Calculated properties

* Sc(CH3C(O)CHC(CH2)O)(acac)2 adsorbed on Sc/Si-terminated ScSi(010) (axes c < a < b), acac: acetylacetonate: rev-vdW-DF2 (remark: the program warned about an electronic state) d(Sc_ads–Si_surf), shortest 2.84 Å, minimum Sc-Sc bond length between adsorbate and surface 3.36 Å, d(C_ads–Sc_surf), shortest 2.46 Å, d(O_ads–Sc_surf), shortest 2.03 Å, length of the longest C-C bond within the adsorbed species 1.51 Å, r_max(Sc–O), adsorbate-internal bonds 2.29 Å